[r²SCAN+rVV10 shifted to the HSE06 gap] Ca3Sb2Te2S4 (space group R-3m): ordinary-ray index of refraction at a wavelength of 589 nm = 4.22, c-axis refractive index at 589 nm = 3.55
[r²SCAN+rVV10 shifted to the HSE06 gap] Cs5PS4Cl2 (space group Amm2, orthorhombic): index of refraction along a at a wavelength of 589 nm = 1.81, real part of the refractive index for E ∥ b at 589 nm = 1.80, c-axis refractive index at 589 nm = 1.80
[r²SCAN shifted to the HSE06 gap] orthorhombic yttrium fluoride: index of refraction along a at a wavelength of 589 nm = 1.59, real part of the refractive index for E ∥ b at 589 nm = 1.57, c-axis refractive index at 589 nm = 1.55 [expt.: refractive index 1.46 (at 2500 nm)]
[r²SCAN+rVV10 shifted to the HSE06 gap] (H3O)(HF)F (space group P21/c, monoclinic): index of refraction for 589 nm light polarized perpendicular to the bc-plane = 1.36, real part of the refractive index for E ∥ b at 589 nm = 1.38, c-axis refractive index at 589 nm = 1.40